Computed values

- decomposition of adsorbed RuO3(OH) to adsorbed RuO3 and adsorbed OH on the Ru(0001) surface: rev-vdW-DF2 Ru-O separation at the saddle point for the dissociating bond 2.74 Å, transition-state imaginary-mode wavenumber with immobile slab atoms, sign dropped 105 1/cm, q_ads(TS), net Bader charge -1.54 e, ΔE_ZPE‡ for the forward reaction -0.01 eV